Calculated properties

| formula | space group | method | result |
|---|---|---|---|
| NbCrMnGa | F-43m | DFT-r2SCAN | magnetic moment 0.75 μB per atom |
| Sc7GaI12 | R-3 | r2SCAN+rVV10 | magnetic moment 0.00 μB per atom |
| Ag2MgP2S6 | C2/c | DFT-r2SCAN | hole density of states mass 2.8 m_e; effective density of valence states at 300 K 1.2e+20 per cm³; distance to the next valence band 0.00 eV |
| MgGaMoO4 | Imma | DFT-HSE06 | sizes of the largest moments within atomic spheres (Mo) 1.60 μB |